Crystal, Symmetry, Functional, Remark, Result
Sn₃Si₅, I-42m, GGA-PBEsol, -, "C13 48.10 GPa; C33 109.6 GPa; C44 52.52 GPa; Poisson's ratio νH in the Hill approximation 0.243; theoretical Vickers hardness (Hv, empirical model) 6.424 GPa; polycrystalline longitudinal elastic wave velocity vl 5.511 km s⁻¹"
Sc₃In₃AlN₇, R3m, GGA-PBEsol, -, C13 98.73 GPa; C33 408.4 GPa; C44 112.9 GPa; Poisson's ratio νH in the Hill approximation 0.242; polycrystalline longitudinal elastic wave velocity vl 7.663 km s⁻¹; vt (polycrystal) 4.471 km s⁻¹
V2In, I4/mmm, HISS, -, C13 97.17 GPa; C33 225.2 GPa; C44 120.1 GPa; Poisson's ratio νH in the Hill approximation 0.233; polycrystalline longitudinal elastic wave velocity vl 6.166 km s⁻¹; vt (polycrystal) 3.638 km s⁻¹
YZn₂Ge, P4/mmm, DFT-LDA, -, C13 47.99 GPa; C33 144.3 GPa; C44 63.75 GPa; Poisson's ratio νH in the Hill approximation 0.224; polycrystalline longitudinal elastic wave velocity vl 5.016 km s⁻¹; vt (polycrystal) 2.991 km s⁻¹
Pb₂SnCl₆, R-3m, rVV10, -, C13 17.56 GPa; C33 18.55 GPa; C44 10.66 GPa; Poisson's ratio νH in the Hill approximation 0.327
Fe₆ZnSi, P4/mmm, r²SCAN, doubtful: it relaxed to a cell whose proportions differ from the given one's by over 8%, C13 161.5 GPa; C33 193.9 GPa; C44 131.8 GPa; maximum local spin moment 2.625 μB; Poisson's ratio νH in the Hill approximation 0.344; polycrystalline longitudinal elastic wave velocity vl 5.818 km s⁻¹
Ba₂AlO₃Cl, P4/nmm, GGA-PBEsol, -, C13 37.68 GPa; C33 65.44 GPa; C44 34.28 GPa; Poisson's ratio νH in the Hill approximation 0.252; polycrystalline longitudinal elastic wave velocity vl 4.623 km s⁻¹; vt (polycrystal) 2.662 km s⁻¹
HfLu2Au, P4/mmm, HSE, -, C13 55.37 GPa; C33 121.1 GPa; C44 43.93 GPa; Poisson's ratio νH in the Hill approximation 0.282; polycrystalline longitudinal elastic wave velocity vl 3.211 km s⁻¹; vt (polycrystal) 1.770 km s⁻¹
Mn₄RhAu₃, I4/mmm, GGA-PBEsol, not the ground state, C13 143.4 GPa; C33 177.6 GPa; C44 88.82 GPa; maximum local spin moment 3.825 μB; Poisson's ratio νH in the Hill approximation 0.361; polycrystalline longitudinal elastic wave velocity vl 3.949 km s⁻¹
Pb₄CdS₅, R-3m, GGA-PBEsol, -, C13 50.24 GPa; C33 91.44 GPa; C44 36.95 GPa; Poisson's ratio νH in the Hill approximation 0.316; polycrystalline longitudinal elastic wave velocity vl 3.657 km s⁻¹; vt (polycrystal) 1.898 km s⁻¹
IrSb, P63/mmc, GGA-PBEsol, -, C13 118.2 GPa; C33 356.6 GPa; C44 77.08 GPa; Poisson's ratio νH in the Hill approximation 0.338; polycrystalline longitudinal elastic wave velocity vl 4.465 km s⁻¹; vt (polycrystal) 2.209 km s⁻¹
NiAgAl₂, R3m, GGA-PBEsol, -, C13 77.14 GPa; C33 223.8 GPa; C44 47.00 GPa; Poisson's ratio νH in the Hill approximation 0.334; polycrystalline longitudinal elastic wave velocity vl 5.277 km s⁻¹; vt (polycrystal) 2.634 km s⁻¹
TiMg₂, P6/mmm, BEEF-vdW, -, C13 24.97 GPa; C33 113.4 GPa; C44 18.28 GPa; Poisson's ratio νH in the Hill approximation 0.276; polycrystalline longitudinal elastic wave velocity vl 6.078 km s⁻¹; vt (polycrystal) 3.381 km s⁻¹
YCr₂Ga₂C, P4/mmm, HSE, -, C13 52.46 GPa; C33 192.5 GPa; C44 83.55 GPa; maximum local spin moment 2.196 μB; Poisson's ratio νH in the Hill approximation 0.191; polycrystalline longitudinal elastic wave velocity vl 6.317 km s⁻¹
Hf2VSSe5, P3m1, rVV10, -, C13 15.53 GPa; C33 43.36 GPa; C44 12.21 GPa; maximum local spin moment 1.284 μB; Poisson's ratio νH in the Hill approximation 0.259
LuInSe₂, R-3m, GGA-PBEsol, -, C13 29.40 GPa; C33 86.36 GPa; C44 29.38 GPa; Poisson's ratio νH in the Hill approximation 0.251; polycrystalline longitudinal elastic wave velocity vl 3.353 km s⁻¹; vt (polycrystal) 1.934 km s⁻¹
CsLiSe, P4/nmm, DFT-LDA, -, C13 18.13 GPa; C33 37.75 GPa; C44 11.87 GPa; Poisson's ratio νH in the Hill approximation 0.258; polycrystalline longitudinal elastic wave velocity vl 3.133 km s⁻¹; vt (polycrystal) 1.790 km s⁻¹
LiIn₄F₅, I4/m, GGA-PBEsol, -, C13 30.81 GPa; C33 51.45 GPa; C44 29.33 GPa; Poisson's ratio νH in the Hill approximation 0.316; polycrystalline longitudinal elastic wave velocity vl 3.046 km s⁻¹; vt (polycrystal) 1.581 km s⁻¹
TaPdZn₂, P4/mmm, HSE, -, C13 142.8 GPa; C33 155.4 GPa; C44 108.1 GPa; Poisson's ratio νH in the Hill approximation 0.341; polycrystalline longitudinal elastic wave velocity vl 4.442 km s⁻¹; vt (polycrystal) 2.184 km s⁻¹
BeGeN₂, I-42d, GGA-PBEsol, -, C13 144.2 GPa; C33 343.1 GPa; C44 193.9 GPa; Poisson's ratio νH in the Hill approximation 0.217; polycrystalline longitudinal elastic wave velocity vl 8.991 km s⁻¹; vt (polycrystal) 5.402 km s⁻¹
TlZnInCl₆, P312, GGA-PBEsol, -, C13 15.79 GPa; C33 21.65 GPa; C44 8.54 GPa; Poisson's ratio νH in the Hill approximation 0.333; polycrystalline longitudinal elastic wave velocity vl 2.922 km s⁻¹; vt (polycrystal) 1.463 km s⁻¹
Ta₂CO, P3m1, GGA-PBEsol, -, C13 177.9 GPa; C33 458.1 GPa; C44 64.06 GPa; polarization-averaged intraband plasma energy 2.015 eV; in-plane Drude plasma frequency 2.219 eV; Drude plasma energy ħω_p along the c axis 1.530 eV
ZrPdAg, I4mm, GGA-PBEsol, -, C13 106.7 GPa; C33 253.0 GPa; C44 63.00 GPa; polarization-averaged intraband plasma energy 4.123 eV; in-plane Drude plasma frequency 4.298 eV; Drude plasma energy ħω_p along the c axis 3.749 eV
CsLiZnSe₂, I-4m2, GGA-PBEsol, -, C13 17.34 GPa; C33 42.90 GPa; C44 18.55 GPa; Poisson's ratio νH in the Hill approximation 0.226; polycrystalline longitudinal elastic wave velocity vl 3.372 km s⁻¹; vt (polycrystal) 2.007 km s⁻¹
CuCNSe, R3m, vdW-DF-cx, -, C13 32.30 GPa; C33 165.9 GPa; C44 4.74 GPa; Poisson's ratio νH in the Hill approximation 0.386; polycrystalline longitudinal elastic wave velocity vl 4.032 km s⁻¹; vt (polycrystal) 1.735 km s⁻¹
ZrPbO₄, I4₁/a, GGA-PBEsol, -, C13 94.75 GPa; C33 255.8 GPa; C44 29.70 GPa; Poisson's ratio νH in the Hill approximation 0.395; polycrystalline longitudinal elastic wave velocity vl 5.166 km s⁻¹; vt (polycrystal) 2.156 km s⁻¹
InAsS₄, I-4, GGA-PBEsol, -, C13 17.36 GPa; C33 29.31 GPa; C44 16.07 GPa; Poisson's ratio νH in the Hill approximation 0.255; polycrystalline longitudinal elastic wave velocity vl 2.987 km s⁻¹; vt (polycrystal) 1.712 km s⁻¹
PbLa₂SnO₆, R3, GGA-PBEsol, -, C13 75.50 GPa; C33 80.02 GPa; C44 39.37 GPa; Poisson's ratio νH in the Hill approximation 0.340; polycrystalline longitudinal elastic wave velocity vl 4.433 km s⁻¹; vt (polycrystal) 2.181 km s⁻¹
BaGeF₆, R-3, optPBE-vdW, -, C13 12.96 GPa; C33 45.55 GPa; C44 17.19 GPa; Poisson's ratio νH in the Hill approximation 0.331; polycrystalline longitudinal elastic wave velocity vl 2.906 km s⁻¹; vt (polycrystal) 1.460 km s⁻¹
MgZnGe₂P₄, I-4, GGA-PBEsol, -, C13 58.89 GPa; C33 106.1 GPa; C44 51.26 GPa; Poisson's ratio νH in the Hill approximation 0.281; polycrystalline longitudinal elastic wave velocity vl 5.951 km s⁻¹; vt (polycrystal) 3.283 km s⁻¹
LaPdCuZn, R3m, HISS, -, C13 47.00 GPa; C33 109.5 GPa; C44 21.14 GPa; Poisson's ratio νH in the Hill approximation 0.330; polycrystalline longitudinal elastic wave velocity vl 3.853 km s⁻¹; vt (polycrystal) 1.939 km s⁻¹
CdZnSn₂O₆, R3, GGA-PBEsol, -, C13 91.19 GPa; C33 179.2 GPa; C44 26.28 GPa; Poisson's ratio νH in the Hill approximation 0.364; polycrystalline longitudinal elastic wave velocity vl 5.433 km s⁻¹; vt (polycrystal) 2.510 km s⁻¹